crystal  space group  theory  G [GPa]  Young's modulus [GPa]  Poisson's ratio  mass density [g/cm^3]  bulk modulus [GPa]  elastic anisotropy index Aᵁ
La4Rh2Au5  P2/m  r2SCAN  21.6  58.5  0.35  10.9  60.3  0.98